Computed values

When the 193Ir Mössbauer effect in Mg$_{6}$IrAg$_{2}$ (space group #164) is calculated with DFT-r2SCAN, the isomer shift against Ir metal (Ir) is 0.26 mm/s. When the 193Ir Mössbauer effect in Mg$_{3}$Ir$_{3}$CuGa$_{2}$ (space group #189) is calculated with DFT-r2SCAN, the isomer shift against Ir metal (Ir) is -0.39 mm/s. We ran DFT-r2SCAN on the 193Ir Mössbauer spectrum of Hf2Ir (space group Fd-3m) and found that its isomer shift against Ir metal (Ir) is 1.92 mm/s. We ran DFT-r2SCAN on the 193Ir Mössbauer effect in LaTiIr$_{2}$Zn (space group #119) and found that its isomer shift against Ir metal (Ir) is 2.18 mm/s. When the 193Ir Mössbauer spectrum of LaIr4Zn8 (space group I4/mmm) is calculated with DFT-r2SCAN, the isomer shift against Ir metal (Ir) is -0.25 mm/s. When the 193Ir Mössbauer spectrum of Zr3NiIrAuZn3 (space group P-6) is calculated with DFT-r2SCAN, the isomer shift against Ir metal (Ir) is 1.95 mm/s. We ran DFT-r2SCAN on the 193Ir Mössbauer effect in Hf$_{4}$Co$_{3}$Ir (space group #166) and found that its isomer shift against Ir metal (Ir) is 2.02 mm/s. We ran DFT-r2SCAN on the 193Ir Mössbauer spectrum of SrRh2IrGa4 (space group R-3m) and found that its isomer shift against Ir metal (Ir) is -1.12 mm/s. We ran DFT-r2SCAN on the 193Ir Mössbauer effect in IrPd$_{5}$Al$_{6}$ (space group #71) and found that its isomer shift against Ir metal (Ir) is -0.05 mm/s. We ran DFT-r2SCAN on the 193Ir Mössbauer effect in TiRuRhIr (space group #47) and found that its isomer shift against Ir metal (Ir) is 1.31 mm/s. We ran DFT-r2SCAN on the 193Ir Mössbauer effect in Cr$_{4}$RhIr (space group #216) and found that its isomer shift against Ir metal (Ir) is 0.56 mm/s and its quadrupole splitting (Ir) is 0.00 mm/s. When the 193Ir Mössbauer spectrum of HfTi4Ir (space group C2/m) is calculated with DFT-r2SCAN, the isomer shift against Ir metal (Ir) is 2.03 mm/s. When the 193Ir Mössbauer effect in Ca$_{3}$Ir$_{2}$Zn$_{3}$ (space group #63) is calculated with DFT-r2SCAN, the isomer shift against Ir metal (Ir) is 1.22 mm/s. We ran DFT-r2SCAN on the 193Ir Mössbauer effect in SrTiIrO$_{6}$ (space group #149) and found that its isomer shift against Ir metal (Ir) is 0.85 mm/s. We ran DFT-r2SCAN on the 193Ir Mössbauer effect in Mg$_{2}$IrIn (space group #194) and found that its isomer shift against Ir metal (Ir) is 0.29 mm/s. We ran DFT-r2SCAN on the 193Ir Mössbauer effect in Cr$_{2}$MnIrN (space group #25) and found that its isomer shift against Ir metal (Ir) is 0.69 mm/s. When the 193Ir Mössbauer effect in Mn$_{2}$Ir$_{6}$B (space group #225) is calculated with DFT-r2SCAN, the isomer shift against Ir metal (Ir) is 0.06 mm/s. We ran DFT-r2SCAN on the 193Ir Mössbauer effect in Ca$_{3}$Ir$_{2}$Ga$_{2}$ (space group #57) and found that its isomer shift against Ir metal (Ir) is 1.02 mm/s. When the 193Ir Mössbauer spectrum of La3Ir2Zn4 (space group C2/m) is calculated with DFT-r2SCAN, the isomer shift against Ir metal (Ir) is 1.66 mm/s. We ran DFT-r2SCAN on the 193Ir Mössbauer spectrum of Ni2IrZn3 (space group P-3m1) and found that its isomer shift against Ir metal (Ir) is -0.67 mm/s. We ran DFT-r2SCAN on the 193Ir Mössbauer spectrum of Ni3Rh4Ir (space group C2/m) and found that its isomer shift against Ir metal (Ir) is 0.75 mm/s. When the 193Ir Mössbauer effect in SrCoIrB$_{2}$ (space group #119) is calculated with DFT-r2SCAN, the isomer shift against Ir metal (Ir) is 1.23 mm/s. We ran DFT-r2SCAN on the 193Ir Mössbauer effect in Zr$_{6}$IrIn (space group #148) and found that its isomer shift against Ir metal (Ir) is 1.85 mm/s. We ran DFT-r2SCAN on the 193Ir Mössbauer effect in VMoRhIr (space group #47) and found that its isomer shift against Ir metal (Ir) is 1.45 mm/s. When the 193Ir Mössbauer effect in HfIrPdIn (space group #216) is calculated with DFT-r2SCAN, the isomer shift against Ir metal (Ir) is 0.74 mm/s and the quadrupole splitting (Ir) is 0.00 mm/s. When the 193Ir Mössbauer effect in SrNiIrZn (space group #160) is calculated with DFT-r2SCAN, the isomer shift against Ir metal (Ir) is 0.86 mm/s. When the 193Ir Mössbauer effect in Sc$_{3}$IrGa$_{3}$Sn$_{2}$ (space group #189) is calculated with DFT-r2SCAN, the isomer shift against Ir metal (Ir) is 0.69 mm/s. We ran DFT-r2SCAN on the 193Ir Mössbauer spectrum of YbIr2Si2 (space group I4/mmm) and found that its isomer shift against Ir metal (Ir) is -0.05 mm/s. We ran DFT-r2SCAN on the 193Ir Mössbauer effect in Mg$_{4}$IrZn$_{2}$ (space group #166) and found that its isomer shift against Ir metal (Ir) is 0.06 mm/s. We ran DFT-r2SCAN on the 193Ir Mössbauer effect in NbFe$_{2}$Ir (space group #123) and found that its isomer shift against Ir metal (Ir) is 1.41 mm/s. When the 193Ir Mössbauer effect in ZrIrZn$_{2}$ (space group #59) is calculated with DFT-r2SCAN, the isomer shift against Ir metal (Ir) is 0.75 mm/s. We ran DFT-r2SCAN on the 193Ir Mössbauer effect in LaIrSn$_{2}$ (space group #63) and found that its isomer shift against Ir metal (Ir) is -0.02 mm/s.